Simulation summary

PdGeSe (space group P2$_1$/c, No. 14) by r2SCAN meta-GGA => average volume per atom 19.3 Å3/atom
MgNbN$_2$ (space group I4$_1$/amd, No. 141) by r2SCAN meta-GGA => bulk modulus B 249 GPa
Ag6BiBr12 (space group R-3) by r2SCAN+rVV10 => average volume per atom 32.6 Å3/atom
Ag3Au4In2 (space group C2/m) by r2SCAN meta-GGA => average Bader charge of Ag 0.09 e, average Bader charge of Au -0.45 e, average Bader charge of In 0.77 e
La3GdO4Br4 (space group P4mm) by r2SCAN meta-GGA => density-of-states mass of conduction electrons 28 m_0, effective density of states in the conduction band at 300 K 3.8e+21 cm^-3, gap to the next-higher conduction band in the same spin channel 0.02 eV, effective mass of holes 3.1 m_0, hole density-of-states effective mass 6.0 m_0, VB effective density of states at 300 K 3.7e+20 cm^-3
MnIn$_4$SnSe$_8$ (space group R3m, No. 160) by r2SCAN+rVV10 => computed band gap 0.00 eV
SrCaAl (space group Cmcm, No. 63) by r2SCAN meta-GGA => Sr 4d partial density of states at the Fermi level per eV per Sr atom 0.65, Ca 3d partial density of states at the Fermi level per eV per Ca atom 0.43, Al 3p partial density of states at the Fermi level per eV per Al atom 0.69
Sc2Ni3P4 (space group P-4m2) by r2SCAN meta-GGA => ε$_1$ at 633 nm 3.4, imaginary part of the dielectric function at 633 nm 17
ScRh$_2$PdB (space group P4/mmm, No. 123) by r2SCAN meta-GGA => DOS(E$_F$) 0.040 per eV per atom
Ba5In2Ge (space group I4/mcm) by r2SCAN meta-GGA => number of electrons in occupied 5p states per Ba atom 6.0, occupied Ba 5p band center relative to the Fermi level -14.29 eV, number of electrons in occupied 5s states per In atom 1.5, occupied In 5s band center relative to the Fermi level -5.07 eV, number of electrons in occupied 5p states per In atom 3.1, occupied In 5p band center relative to the Fermi level -1.04 eV
CaCr(CO$_3$)$_2$ (space group P$\bar{1}$, No. 2) by r2SCAN+U => effective mass of electrons 6.00 m_0
C$_5$H$_4$OS$_3$ (space group P2$_1$/c, No. 14) by r2SCAN+rVV10 => hole effective mass at 4° from the a axis 11 m_0, m$_h$* (∥ b) 24 m_0, hole mass 4° off the ab-plane normal 45 m_0